| crystal | space group | system | method | density of states within about 0.4 eV of the Fermi energy [states/eV per atom] |
|---|---|---|---|---|
| Hf$_7$TiC$_8$ | P4/mmm, no. 123 | neutral vacancy on the carbon sublattice (VC) (site 2 of 4), supercell of 32 atoms | PBEsol | 0.187 |
| YAuGa$_6$ | P4/mmm, no. 123 | lithium on the gold site (LiAu), substituted fraction x = 1/4 | PBEsol | 0.259 |
| 1T-hafnium ditelluride | - | platinum on the hafnium site (PtHf), substituted fraction x = 1/9 | r2SCAN+rVV10 | 0.226 |
| Ga$_3$Al$_3$NAs$_5$ | Pm, no. 6 | neutral vacancy on the gallium sublattice (VGa) (site 3 of 3), supercell of 24 atoms | HISS | 0.243 |